Calculated properties

[DFT-LDA] ordered Cs0.75Rb0.25Cl (Im-3m, no. 229): hole effective mass mh* harmonically averaged over directions = 1.057 m_0
[r2SCAN meta-GGA] Föppl-structure LiO: hole effective mass mh* harmonically averaged over directions = 3.455 m_0, median of the energy distribution of optical transitions = 10.48 eV
[rVV10] C4H3P3 (Pc, no. 7) (remark: doubtful): hole effective mass mh* harmonically averaged over directions = 2.451 m_0
[r2SCAN meta-GGA] TlPbCl3 (Pnma): hole effective mass mh* harmonically averaged over directions = 0.897 m_0
[r2SCAN+D4] C2N2Se3 (Pnma, no. 62), under 3 GPa pressure (remark: doubtful): hole effective mass mh* harmonically averaged over directions = 1.738 m_0
[r2SCAN+D3(BJ)] H3PSe4 (Cm, no. 8): hole effective mass mh* harmonically averaged over directions = 1.256 m_0
[DFT (PBEsol)] cubic SrSnO3 (Pm-3m), +1.5% biaxial strain in the (111) plane: hole effective mass mh* harmonically averaged over directions = 1.002 m_0, elastic strain energy = 5.257 meV per atom, ⟨σ∥⟩ (tension positive) = 4.280 GPa
[rVV10] C2H4P4 (Cc, no. 9), under 1.5 GPa pressure: hole effective mass mh* harmonically averaged over directions = 0.683 m_0
[r2SCAN+D3(BJ)-ATM] Al4B2N4AsP (Cm, no. 8), using the Ga4B2N4AsP cell parameters: hole effective mass mh* harmonically averaged over directions = 0.412 m_0
[DFT (PBEsol)] Sc2BiSbO8 (Cmmm, no. 65): hole effective mass mh* harmonically averaged over directions = 1.641 m_0, VRH shear modulus G = 81.91 GPa, E_Hill = 212.1 GPa, VRH Poisson's ratio = 0.295, aggregate compressional wave velocity VP = 6.777 km/s
[r2SCAN meta-GGA] BeAs2 (C2/c, no. 15), under 8 GPa pressure: hole effective mass mh* harmonically averaged over directions = 0.191 m_0
[GLLB-SC] Mg3BN3 (P4/mmm) (remark: doubtful): hole effective mass mh* harmonically averaged over directions = 1.192 m_0